First-principles data

At the PBEsol on HSE06 geometries level, the N$_{i}$ defect in Si (charge 0, spin 1/2, about Cs symmetry, nucleus: Si with 1 N at 1.78 Å and 4 Si at 2.33 to 2.65 Å, 2.65 Å from the atom with the most spin) (remark: rough, as it's sensitive to the k-mesh; the isotropic part lacks core polarization) shows an isotropic ²⁹Si hyperfine coupling a of -22.8 MHz and an axial ²⁹Si hyperfine coupling b (A∥ = a + 2b) of -1.14 MHz.